Simulation summary

compound & symmetry & system & method & remark & result \\
\hline
clean Pd(111) & - & surface Pd atom (bonded to H and 9 Pd; level with the adsorbate-free surface's top heavy atom; one of 3 alike) beside the adsorbed product of the step NH3 → NH2* + H* (NH3 dissociates at a bond to H), coverage 0.95 per nm² & PBEsol ΔSCF on r2SCAN+rVV10 geometries & the product may have lower forms & Pd 3d5/2 binding energy (referenced to the Fermi level, calibrated to one measured line) 335.00 eV; ΔBE(Pd 3d5/2) vs. the substrate peak -0.09 eV \\
wurtzite AlN & P63mc & W on Al's site, net spin 2 μB at charge +1 and 3 μB at charge 0 & HISS & the spin is unsure; such values missed their lab check & free-to-bound emission linewidth at 0 K (hole capture in charge state 0) 0.49 eV \\
amorphous Al2O3 on amorphous In3GaZn2O8 & - & Al atom (bonded to 5 O at 1.75 to 1.91 Å; 2.3 Å from the defect's centre; 5.3 Å into the amorphous Al2O3 from the interface) at interstitial H (charge +1; 3.6 Å into the amorphous Al2O3 from the interface) in a stack & HSE06 ΔSCF & atoms' shifts narrowly missed their lab check; one small model of the interface; includes a wider rearrangement of the stack; the frozen core made Al's shifts 12% off in test molecules & ΔBE(Al 2p) vs. the interior mean of defect-free amorphous Al$_2$O$_3$ 0.11 eV \\
Mo(C6H6)(CO)3 adsorbed on Mo(110) precovered with 11.4 H per nm² & - & 1.75 nm² cell & rev-vdW-DF2 & this method missed its lab check on clean surfaces & energy of adsorption (negative = exothermic) -4.53 eV \\
B20 RuSi & - & point defect Ar$_\text{i}$ & hybrid DFT (HSE06) & a lower state may be missing; the carriers may be the host's own; a charge may not be stable; a further charge may be stable; this method missed its lab check & q$_{max}$ (stable charge states) 2 e \\
bare monoclinic ZrO2(001) & - & etch step *ZrF2 + *O + HF(g) → *ZrF2-F + *O-H (HF splitting its H-F bond; once the site has reacted with 2 HF), 1.07 nm² cell & rev-vdW-DF2//r2SCAN+rVV10 & not checked against measurements; other bonds change too; the surface is metastable, as it has a lower form & energy of reaction from isolated reactants to product at the most favorable site sampled -1.40 eV \\
polar orthorhombic (Pca21) Hf0.5Zr0.5O2 with Y on 6.25% of the cation sites and Cl on 3.12% of the anion sites & - & stress-free, one quasi-random Hf15Zr15Y2O62Cl2 cell, single domain, axis 1 the long one and 3 along the polarization as counted from fluorite & DFT (PBEsol) & not checked against measurements & piezoelectric coefficient d$_{33}$ -2.8 pm/V; piezoelectric coefficient d$_{31}$ -2.5 pm/V; piezoelectric coefficient d$_{32}$ -2.8 pm/V; piezoelectric coefficient d$_{15}$ -2.8 pm/V; piezoelectric coefficient d$_{24}$ 7.7 pm/V; clamped-film piezoelectric coefficient d33,f along c -4.54 pm/V \\
clean Si(100)-p(2×2) with buckled dimers & - & one impact of a neutral 50 eV Xe atom, incident along the normal, on a line that passes 1.79 Å from Si at the top and 0.84 Å from Si 1.4 Å below the top, slab at 0 K & PBEsol on r2SCAN geometries & not checked against measurements; a longer run might end differently; not converged with the k-mesh; one trajectory, not a mean & energy of the relaxed slab containing the Xe, plus the ejecta at rest, minus that of the untouched slab and the free projectile 7.75 eV \\
a-InGaO (In:Ga = 3:1) & - & O atom (bonded to 4 In at 2.08 to 2.25 Å), defect-free, quenched sample 5 & HSE06 on r2SCAN geometries & such values missed their lab check; a learned potential made the glass; the sign means little, as η is near 1 & C_Q(¹⁷O) 2.34 MHz \\
4H-SiC & P6$_3$mc & vanadium incorporated on the Si sublattice next to an interstitial H atom, 4H polytype, charge +1, spin 1/2, on the quasi-cubic site of Si, about C1 symmetry, nucleus: C with 3 Si at 1.87 to 1.91 Å and 1 V at 1.89 Å, 1.89 Å from the atom with the most spin & PBEsol on HSE06 geometries & - & carbon-13 contact hyperfine coupling -11.1 MHz; dipolar ¹³C hyperfine coupling constant T (A∥ = a$_{iso}$ + 2T) -1.06 MHz; spin density integrated over the atom's Voronoi cell -0.019 electrons \\
outward oxygen transport at the (0001)-oriented ruthenium surface & - & the most weakly bound atom of an adsorbed layer of 15.7 O atoms/nm² (9 per cell), with the others left on the surface, from its most stable site 2.15 to 4.3 Å deep to that up to 2.15 Å deep & r2SCAN+rVV10 + harmonic transition-state theory on rescaled rev-vdW-DF2 geometries and vibrations & not checked against measurements & log₁₀[k(200 °C)/s⁻¹] -0.8; log₁₀[k(300 °C)/s⁻¹] 1.7; log₁₀[k(400 °C)/s⁻¹] 3.4 \\
HfO2 & Pca21 & Y on Hf's site next to Zr on Hf's site, charge 0, spin 1/2, about C1 symmetry, nucleus: Zr with 7 O at 2.04 to 2.25 Å, part of the defect, 4.38 Å from the atom with the most spin & DD-PBE0 on HSE06 geometries & the electron may be partly the host's own; the isotropic part lacks core polarization & axial hyperfine parameter b of ⁹¹Zr (defined by A∥ = a + 2b) -0.14 MHz \\